First-principles data

According to PET-MAD-S 1.6 (machine-learned potential), ordered Mg<sub>0.2</sub>Cd<sub>0.4</sub>Zn<sub>0.4</sub>Se (I-4m2) has a volume of 25.8 A^3/atom. According to PBEsol, ordered Rb<sub>0.5</sub>K<sub>1.5</sub>ZnSe<sub>2</sub> (Cm) has a volume of 29.4 A^3/atom. According to PBEsol, ZrPdAg (I4mm) has a volume of 17.5 A^3/atom. At the PET-OMAD-S (machine-learned potential) level, ordered Al<sub>0.5</sub>In<sub>0.5</sub>N (Pmn2<sub>1</sub>) shows a volume of 12.7 A^3/atom.